Computed values

Compound & Symmetry & Theory & Result \\
\hline
Y$_2$HfS$_5$ & Cmcm & r2SCAN+rVV10 & average Y Bader charge 2.04 e; average Hf Bader charge 2.29 e; average S Bader charge -1.27 e \\
Mg$_5$Rh$_6$Ga & Immm & r²SCAN & V/N 14.5 Å³ per atom \\